Simulation summary

transition-state theory on ωB97M-V//r²SCAN+rVV10 predicts that the reaction RuCpEt(CO)2 → RuC9H10O2* (in which the surface's Si-N bond parts; RuCpEt(CO)2 = dicarbonyl(cyclopentadienyl)(ethyl)ruthenium) at a full inhibitor layer of acetylacetone (enol) (bound by Hacac + NH2* → C5H7O2* + NH3; 3.4 per nm²), less one molecule per cell, on non-crystalline Si3N4 with 4.3 surface NH2 and 4.3 surface NH per square nanometer (lateral cell area 1.16 nm², under 10 Pa of gas) (remark: not checked against measurements; its edge-sharing tetrahedra may be unusually reactive; one patch of a glass that a learned potential made; the slab has a lower form; with estimated vibrations) has a common logarithm of the forward reaction rate coefficient (per second, from the adsorbed state) at 250 °C of -10.0.

transition-state theory on HSE06-D3(BJ)//r²SCAN+rVV10 gives the reaction RuCpEt(CO)2 → Ru(C5H5)Et(CO)* + CO (RuCpEt(CO)2 = dicarbonyl(cyclopentadienyl)(ethyl)ruthenium) at a full inhibitor layer of bis(dimethylamino)dimethylsilane (bound by SiMe2(NMe2)2 + H* → SiC4H12N* + C2H7N; 0.7 per nm²) on methylated amorphous SiO2 with 2.8 × 10¹⁴ Si-CH3/cm² and 1.4 × 10¹⁴ OH/cm² (SiOCH model) (lateral cell area 1.45 nm², under 10 Pa of gas) (remark: not checked against measurements; from a constrained structure, not a true saddle; one patch of a glass that a learned potential made; the slab may have a lower form; with estimated vibrations) a common logarithm of the forward reaction rate coefficient (per second, from the adsorbed state) at 250 °C of -15.6.

transition-state theory on rev-vdW-DF2//r²SCAN+rVV10 gives the reaction [C5H7O2]* + Hf(NEtMe)4 → NEtMe* + [C5H7O2]Hf(NEtMe)3* (Hf(NEtMe)4 = tetrakis(ethylmethylamido)hafnium) at a full inhibitor layer of acetylacetone (enol) (bound by Hacac + OH* → C5H7O2* + H2O; 3.3 per nm²), less one molecule per cell, on amorphous HfO2 with 6.7 OH per nm² (1.19 nm² cell, gas at 10 Pa) (remark: not checked against measurements; crowded by its periodic images; from a constrained structure, not a true saddle; one patch of a glass that a learned potential made; with estimated vibrations) a common logarithm of the forward reaction rate coefficient (per second, from the adsorbed state) at 250 °C of -16.0.

transition-state theory on rev-vdW-DF2//r²SCAN+rVV10 predicts that the reaction MoOCl4 → MoOCl3* + Cl* at a full inhibitor layer of butylphosphonic acid (bound by BuPO3H2 → PC4H10O3* + ½ H2; 5.9 per nm²) on pristine Mo(110) (lateral cell area 1.54 nm², under 10 Pa of gas) (remark: not checked against measurements; each molecule is taken to wait as the bound ion; from a constrained structure, not a true saddle; the adsorbed precursor is ionized, so this holds only at about one per cell; with estimated vibrations) has a common logarithm of the forward reaction rate coefficient (per second, from the adsorbed state) at 400 °C of -42.3.

transition-state theory on optB88-vdW//r²SCAN+rVV10 gives the reaction AlMe2(OiPr) → AlMe(OiPr)* + Me* (AlMe2(OiPr) = isopropoxodimethylaluminium) at a full inhibitor layer of acetylacetone (enol) (bound by Hacac → C5H7O2* + ½ H2; 2.7 per nm²) on bare W(110) (1.48 nm² cell, gas at 10 Pa) (remark: not checked against measurements; from a constrained structure, not a true saddle; with estimated vibrations) a common logarithm of the forward reaction rate coefficient (per second, from the adsorbed state) at 250 °C of -0.3.

transition-state theory on rev-vdW-DF2//r²SCAN+rVV10 predicts that the reaction SiMe2(NMe2)2 → SiMe2(NMe2)* + NMe2* (SiMe2(NMe2)2 = bis(dimethylamino)dimethylsilane) on pristine Ru(0001) (lateral cell area 1.01 nm², under 10 Pa of gas) (remark: this method missed its lab check on sticking probabilities; with estimated vibrations) has a common logarithm of the forward reaction rate coefficient (per second, from the adsorbed state) at 250 °C of 6.8.

transition-state theory on HSE06-D3(BJ)//r²SCAN+rVV10 predicts that the reaction MoO2Br2 → MoO2Br* + Br* on amorphous Al2O3 with 7.2 OH/nm² (lateral cell area 1.11 nm², under 10 Pa of gas) (remark: r2SCAN+rVV10 missed its lab check on sticking probabilities; includes a surface proton's move; one patch of a glass that a learned potential made; other bonds change too; the slab has a lower form; with estimated vibrations) has a common logarithm of the forward reaction rate coefficient (per second, from the adsorbed state) at 250 °C of 1.4.

transition-state theory on rev-vdW-DF2//r²SCAN+rVV10 gives the reaction pyridine → C5H4N* + H* (by C-H scission, with the H going to the surface's N) on clean TiN(100) (lateral cell area 1.16 nm², under 10 Pa of gas) (remark: this method missed its lab check on sticking probabilities; its electronic state is in doubt; with estimated vibrations) a common logarithm of the forward reaction rate coefficient (per second, from the adsorbed state) at 250 °C of 4.2.

transition-state theory on optB88-vdW//r²SCAN+rVV10 predicts that the reaction O-[C3H9Si]* + MoO2Cl2 → O-MoOCl2(O[C3H9Si])* at a full inhibitor layer of (dimethylamino)trimethylsilane (bound by SiMe3(NMe2) + H* → SiC3H9* + C2H7N; 2.7 per nm²) on Mo native oxide, modeled as a-MoO3 with 4.1 OH/nm² (lateral cell area 1.46 nm², under 10 Pa of gas) (remark: not checked against measurements; from a constrained structure, not a true saddle; one patch of a glass that a learned potential made; with estimated vibrations) has a common logarithm of the forward reaction rate coefficient (per second, from the adsorbed state) at 400 °C of 5.7.

transition-state theory on ωB97M-V//r²SCAN+rVV10 predicts that the reaction O-H* + Ru(PhEt)(Et-chd) → O-Ru(Et-chd)(PhEt·H)* (Ru(PhEt)(Et-chd) = (1-ethyl-1,4-cyclohexadiene)(ethylbenzene)ruthenium) on amorphous Ta2O5 with 4.7 OH/nm² (lateral cell area 1.27 nm², under 10 Pa of gas) (remark: r2SCAN+rVV10 missed its lab check on sticking probabilities; a lower path may exist; one patch of a glass that a learned potential made; the slab has a lower form; with estimated vibrations) has a common logarithm of the forward reaction rate coefficient (per second, from the adsorbed state) at 250 °C of 0.3.

transition-state theory on HSE06-D3(BJ)//r²SCAN+rVV10 predicts that the reaction Mo(MeCp)(CO)2(NO) → Mo(MeCp)(CO)(NO)* + CO (Mo(MeCp)(CO)2(NO) = dicarbonyl(methylcyclopentadienyl)(nitrosyl)molybdenum) on Cu2O(100) with 5.6 bridging OH/nm² (model of native copper oxide) (lateral cell area 1.43 nm², under 10 Pa of gas) (remark: r2SCAN+rVV10 missed its lab check on sticking probabilities; with estimated vibrations) has a common logarithm of the forward reaction rate coefficient (per second, from the adsorbed state) at 250 °C of -4.1.